{"compound": "nitryl fluoride(31-1) surface", "space_group": "Cc, no. 9", "method": "r²SCAN+rVV10", "surface energy [J/m2]": 0.2}
{"compound": "MgZrOsSn", "space_group": "F-43m", "system": "(310) surface", "method": "DFT (r2SCAN)", "surface energy [J/m2]": 1.5}
{"compound": "Ga5Ir4P(120) surface", "space_group": "Pna2_1, no. 33", "method": "DFT-PBEsol", "surface energy [J/m2]": 1.6}
{"compound": "K3CuSn2Si2", "space_group": "Pmmn", "system": "(110) surface", "method": "DFT (r2SCAN)", "remark": "may be polar", "surface energy [J/m2]": 0.3}
{"compound": "AlCsSe2(110) surface", "space_group": "C2/c, no. 15", "method": "DFT (r2SCAN)", "surface energy [J/m2]": 0.1}
{"compound": "LaBiV2O8", "space_group": "I-4", "system": "(100) surface", "method": "DFT (r2SCAN)", "surface energy [J/m2]": 1.0}
{"compound": "CaTiO3", "space_group": "R-3c", "system": "(02-21) surface", "method": "DFT (r2SCAN)", "surface energy [J/m2]": 1.2}
{"compound": "BePt6IrTiSi(116) surface", "space_group": "I4mm, no. 107", "method": "DFT (r2SCAN)", "surface energy [J/m2]": 2.0}